Calculations on the etch step (*Si)SiCl3 + HCl(g) → *SiH + SiCl4(g) (HCl breaking the last Si-Si back bond; once the site has reacted with 2 HCl) on Si(111), with one H on each top Si atom (1.15 nm² cell) with ωB97M-V//r²SCAN+rVV10 (remark: r2SCAN+rVV10 missed its lab check on barriers; a higher saddle may lie on the way; other bonds change too) yield an activation barrier (from the adsorbed state) of 1.89 eV, a transition-state energy (relative to the separated reactants) of 1.71 eV, a reverse barrier (from the adsorbed products) of 2.58 eV and an overall barrier (largest rise from any state to a later one, desorption included) of 1.89 eV.
With ωB97M-V//r²SCAN+rVV10 with a CCSD(T) cluster correction, we obtain for the reaction N-H* + InMe3 → N-InMe2* + CH4 (first ligand exchange) on β-Si₃N₄(0001) with mixed NH₂ (6.0 per nm²) and NH (6.0 per nm²) termination (in-plane supercell area 1.50 nm²) (remark: r2SCAN+rVV10 missed its lab check on barriers) an activation barrier (from the adsorbed state) of 1.54 eV, a transition-state energy (relative to the separated reactants) of 0.44 eV and a reverse barrier (from the adsorbed products) of 1.49 eV.
Calculations on the reaction F* + H* → HF(g) (recombinative desorption) at the two atoms of one dimer (Ge-F and Ge-H) on otherwise bare Si(001)-(2×1) (in-plane supercell area 2.36 nm²) with rev-vdW-DF2//r²SCAN+rVV10 (remark: r2SCAN+rVV10 missed its lab check on barriers) yield an activation barrier of 1.51 eV and a reverse barrier (from the adsorbed products) of 0.42 eV.
With ωB97M-V//r²SCAN+rVV10 with a CCSD(T) cluster correction, we obtain for the reaction O-H* + O-AlMe(OiPr)* → (O)2Al(OiPr)* + CH4 (later ligand exchange; following O-H* + AlMe2(OiPr) → O-AlMe(OiPr)* + CH4; the grafted Al is bonded to one O and one OH of the surface) on a-SiO₂ with 4.1 OH/nm² (in-plane supercell area 1.45 nm²) (remark: r2SCAN+rVV10 missed its lab check on barriers; a higher saddle may lie on the way; one patch of a glass that a learned potential made) an activation barrier of 1.00 eV.
With RPBE//r²SCAN+rVV10, we obtain for the reaction SiHCl3(g) → SiHCl2* + Cl* (dissociative adsorption; SiHCl2 goes to the Si atom and Cl to the Sb atom) at the two atoms of one dimer (bare Si and bare Sb) on otherwise H-covered Si(001)-2×1 (2.36 nm² cell) (remark: r2SCAN+rVV10 missed its lab check on barriers; a lower path may exist; other bonds change too; the surface rearranged as it relaxed) an activation barrier (from the start of the path) of 1.06 eV, a transition-state energy (relative to the separated reactants) of 1.32 eV, a reverse barrier of 0.66 eV and an overall barrier (largest rise from any state to a later one) of 1.32 eV.
Calculations on the reaction H(g) + Cl* → HCl(g) (abstraction by a radical) at a surface Ge atom on chlorine-passivated germanium (111) surface (in-plane supercell area 1.25 nm²) with RPBE//r²SCAN+rVV10 (remark: r2SCAN+rVV10 missed its lab check on barriers) yield an activation barrier (from the adsorbed state) of 0.10 eV, a transition-state energy (relative to the separated reactants) of 0.12 eV, a reverse barrier (from the adsorbed products) of 1.41 eV and an overall barrier (largest rise from any state to a later one, desorption included) of 0.12 eV.
With optB88-vdW//r²SCAN+rVV10, we obtain for the reaction Hf(OiPr)4 → Hf(OiPr)3* + OiPr* (Hf(OiPr)4 = tetraisopropoxohafnium) on bare tungsten(110) (in-plane cell area 1.48 nm²) (remark: r2SCAN+rVV10 missed its lab check on barriers; a lower path may exist) an activation barrier (from the adsorbed state) of 0.52 eV and a transition-state energy (relative to the separated reactants) of -3.05 eV.
Calculations on the reaction HfCl4 → HfCl3* + Cl* (dissociative adsorption) on bare HfO₂(1̄11) slab of the monoclinic polymorph (in-plane supercell area 1.31 nm²) with HSE06-D3(BJ)//r²SCAN+rVV10 (remark: r2SCAN+rVV10 missed its lab check on barriers; a lower path may exist) yield an activation barrier (from the adsorbed state) of 0.76 eV, a transition-state energy (relative to the separated reactants) of -2.96 eV and a reverse barrier of 0.45 eV.
With RPBE//r²SCAN+rVV10, we obtain for the reaction C5H5* → C5H4* + H* (ligand's decomposition on a metal; following CpH → C5H5* + H) on bare Mo(110) (1.12 nm² cell) an activation barrier of 0.87 eV and a reverse barrier of 0.84 eV.
Calculations on the ligand transfer O* + MoF6 → O-MoF5* + F*, which hands F to a top Al atom (originally bonded to 3 O) on bare α-Al2O3(0001) (1.37 nm² cell) with RPBE//r²SCAN+rVV10 (remark: not checked against measurements) yield an activation barrier (from the adsorbed state) of -0.19 eV, a transition-state energy (relative to the separated reactants) of -1.34 eV and an overall barrier (largest rise from any state to a later one) of 0.00 eV.
With RPBE//r²SCAN+rVV10, we obtain for the reaction SiCl3CH3(g) → SiCl2CH3* + Cl* (dissociative adsorption) at two neighbouring atoms of a step's edge (bare Si and bare Si) on otherwise H-covered 4H-SiC(000-1) with bilayer steps (2.62 nm² cell) (remark: r2SCAN+rVV10 missed its lab check on barriers; a barrierless path may exist; a higher saddle may lie on the way; a spin crossing wasn't calculated; a structure isn't fully relaxed; its electronic state is in doubt) an activation barrier (from the adsorbed state) of 0.56 eV, a transition-state energy (relative to the separated reactants) of 0.71 eV and an overall barrier (largest rise from any state to a later one) of 0.71 eV.
Calculations on the reaction Al-N + NH3 → Al-NH2 + H-N of one molecule with one Al-N bond in amorphous AlN (at one 1.86 Å bond picked for a low transition state, with the attacked Al bonded to 4 N, and the leaving N to 4 Al at angles of 86°, 107° and 162° to the bond) with rev-vdW-DF2 on r²SCAN+rVV10 geometries (remark: barely checked against measurements; a learned potential made the glass; other bonds change too; probably about 0.2 eV too low, to judge by coupled cluster on molecules; the search is unsure in glasses with a metal; includes the molecule's move from another atom, where it may react more easily; next to no barrier is left with zero-point energy; the attacked bond doesn't fully break) yield an activation barrier (from the molecule's lowest state beside the bond) of 0.11 eV.
With RPBE//r²SCAN+rVV10, we obtain for the reaction H2 → H* + H* (dissociative adsorption) on clean (0001) surface of Co (in-plane supercell area 0.84 nm²) (remark: r2SCAN+rVV10 missed its lab check on barriers) an activation barrier (from the adsorbed state) of 0.08 eV, a transition-state energy (relative to the separated reactants) of 0.06 eV and a reverse barrier of 0.77 eV.
With rev-vdW-DF2//r²SCAN+rVV10, we obtain for the reaction H* + H* → H2(g) (recombinative desorption) at the two atoms of one dimer (Si-H and Si-H) on H-covered Si0.25Ge0.75(001)-2×1, strained to the lattice of Si (−3.0%) (2.36 nm² cell) (remark: r2SCAN+rVV10 missed its lab check on barriers; one random arrangement of the alloy) an activation barrier of 2.45 eV and a reverse barrier (from the adsorbed products) of 0.68 eV.
With rev-vdW-DF2//r²SCAN+rVV10, we obtain for the reaction NH3(g) → NH2* + H* (dissociative adsorption; NH2 goes to the Ga atom and H to the N atom) at two top atoms that surface each other across a trough (bare Ga and bare N) on clean GaN(10-10) (1.32 nm² cell) (remark: r2SCAN+rVV10 missed its lab check on barriers) an activation barrier (from the adsorbed state) of 0.19 eV, a transition-state energy (relative to the separated reactants) of -1.33 eV and a reverse barrier of 0.20 eV.
Calculations on the reaction C5H13O3Si* + H* → C5H14O3Si at a full inhibitor layer of trimethoxy(propyl)silane (bound by Si(nPr)(OMe)3 + H* → SiC5H13O2* + CH4O; 1.8 per nm²) on TiN(111) surface with a full O monolayer at bulk-continuation N sites, one in three O present as O-H (in-plane cell area 1.62 nm²) with r²SCAN+rVV10 (remark: this method missed its lab check on layers' densities and losses) yield an activation barrier of 1.82 eV, a reaction energy (to the adsorbed products) of 1.75 eV, a reaction energy (to the separated products) of 3.46 eV and a desorption energy of the gaseous product of 1.71 eV.